DFT results

AlCl₃ adsorbed on the bare a-HfO₂ surface (a = amorphous), undissociated, 0.84 molecules/nm² by ωB97M-V//r2SCAN+rVV10 (remark: not checked against measurements; one small patch, and a learned potential made the glass; counts from the monomer, though the vapour can be largely dimers) => E_ads (negative for stable adsorption) -3.79 eV
vanadium in place of an tantalum atom in amorphous Ru₅₀Ta₅₀, arithmetic mean over sites by DFT (r2SCAN) (remark: this method missed its lab check; a learned potential made the glass; only 1 site gave a value; sites were chosen for an easy hop of the host's atom) => excess activation energy of vacancy-mediated hopping over Ta's own (hop barrier difference less vacancy binding) -0.49 eV